DFT results

mBEEF gives AuInTe$_{2}$ (I$\bar{4}$2m) a formation energy per atom of -0.4 eV per atom.
r2SCAN+D3(BJ) gives monoclinic GaTe (C2/m) a formation energy per atom of -0.4 eV per atom. In the lab, it shows a formation enthalpy of -78.8 kJ/mol (298 K, calorimetry).
PBEsol gives ordered Zr$_{3}$In$_{0.5}$Ga$_{0.5}$ (Pm$\bar{3}$) a formation energy per atom of -0.3 eV per atom.
r2SCAN+SOC gives InAl$_{5}$Sb$_{6}$ (P3m1) a formation energy per atom of -0.2 eV per atom.
PET-OMat-S (machine-learned potential) gives ordered Pb$_{2}$Si$_{0.5}$Ge$_{2.5}$ (Cm) a formation energy per atom of 0.2 eV per atom.
BLYP gives Sn4Ge7Si (P3m1) a formation energy per atom of 0.1 eV per atom.
PBEsol predicts that Pb$_{4}$SSe$_{2}$Te (R3m) has a formation energy per atom of -0.3 eV per atom.
PBEsol predicts that La2RhPd (Amm2) has a formation energy per atom of -0.7 eV per atom.